DFT results

r²SCAN run on TiCoRuAl (space group F-43m, no. 216) finished: bulk modulus = 216 GPa
r2SCAN+rVV10 run on Zn4TeSe3 (space group R3m, no. 160) finished: bulk modulus = 63 GPa
r²SCAN run on anti-Ruddlesden-Popper Sr4P2O finished: bulk modulus = 54 GPa
r²SCAN run on Fe2P-type Pt2Ge finished: bulk modulus = 186 GPa
r²SCAN run on Ni2Si3 (space group P63/mmc, no. 194) finished: bulk modulus = 172 GPa
r2SCAN+U run on NaBi2FeO6 (space group R3, no. 146) finished: bulk modulus = 109 GPa
r2SCAN+rVV10 run on RbAuBi2 (space group P2/m) finished: bulk modulus = 21 GPa
r²SCAN run on Mo3Mn3B8 (space group Pmm2, no. 25) finished: bulk modulus = 266 GPa
r2SCAN+rVV10 run on Mn2TiTe4 (space group C2/m) finished: bulk modulus = 52 GPa
r²SCAN run on YCu9Si2 (space group I41/amd, no. 141) finished: bulk modulus = 144 GPa
r²SCAN run on SrO2 (space group I4/mmm, no. 139) finished: bulk modulus = 87 GPa
r2SCAN+rVV10 run on Ni11Ge2Te4 (space group P4mm, no. 99) finished: bulk modulus = 69 GPa
r²SCAN run on Sr3Fe2TeO9 (space group P-3m1, no. 164) finished: bulk modulus = 150 GPa
r²SCAN run on LiAg7Cr8Zr8S32 (space group Fmm2, no. 42) finished: bulk modulus = 77 GPa
r2SCAN+rVV10 run on Cd8Zn23MnTe32 (space group P-42m, no. 111) finished: bulk modulus = 49 GPa
r²SCAN run on V7Al45 (space group C2/m) finished: bulk modulus = 105 GPa